Within HSE06+D3(BJ), ordered InSe₀.₂₅S₀.₇₅ [Cm, monoclinic] (biaxially strained by +1% in the (100) plane, cell otherwise fixed) (remark: without LO-TO splitting) is found to have a highest phonon wavenumber at q = 0 (without LO–TO splitting) of 316 1/cm. Within r²SCAN+SOC, SrAg2PbS4 [I-42m] (-1.5% uniaxial strain along [100]) is found to have a theoretical band gap of 0.00 eV. AlMgZr₆ [P4/mmm, tetragonal] was studied in GGA-PBEsol, where its second-order elastic constant C33 equals 140.8 GPa, its second-order elastic constant C44 equals 68.30 GPa, its polycrystalline Poisson's ratio ν (Hill average) equals 0.270, its polycrystalline P-wave velocity equals 5.264 km/s, its transverse wave speed cT in a polycrystalline solid equals 2.957 km/s and its ΘD (elastic) equals 355.4 K. Within r²SCAN+rVV10, HgPbZn3S3Te2 [Cm] is found to have an average volume per atom of 25.9 Å^3/atom.